DFT results

- GaInPAs (Pmm2, #25): LAK (remark: doubtful: it includes the strain energy of another functional's geometry) formation energy -0.4 eV per atom